{"compound": "zirconium disulfide", "space_group": "No. 166", "system": "2D sheet, 1L", "method": "r2SCAN+D3(BJ)", "harmonic mean of the directional hole effective masses [m_0]": 0.281}
{"compound": "RbIn4I5", "space_group": "No. 87", "method": "r2SCAN meta-GGA", "harmonic mean of the directional hole effective masses [m_0]": 0.527}